Computed values

r2SCAN meta-GGA run on amorphous In2O3 (a-In2O3), In atom (bonded to 5 O; 3.86 Å from the defect) at interstitial H (charge -1; as H on metal; nearest metals In at 1.9 Å, In at 2.0 Å, In at 2.8 Å, In at 3.3 Å and In at 3.6 Å) (remark: not checked against measurements; a learned potential made the glass; usually not the lowest form at this charge; without the cell's charged background, about 0.2 eV higher per unit of positive charge; with the core hole its sign may differ) finished: initial-state In 1s binding-energy shift (relative to its element's mean in the defect-free film) = -0.15 eV, initial-state In 1s binding-energy shift (relative to the same atom without the defect) = 0.03 eV